Simulation summary

## In1 Pd8 Sn2 [Immm, orthorhombic]
GAM results
density of electronic states g(E) within roughly 0.4 eV on either side of the Fermi level: 0.328 states/eV per atom